DFT results

Li1 Na2 [Cmcm] by DFT-PBEsol => volume per atom 31 A^3/atom
C1 N2 Nb3 [Amm2], vanadium at the niobium position (next to 6 N), V doping level: 6.67% by DFT-r2SCAN (remark: doubtful: the average over energy may be far from the value at the Fermi level itself, and can even change the other way) => density of states within about 0.4 eV of the Fermi energy 0.409 states/eV per atom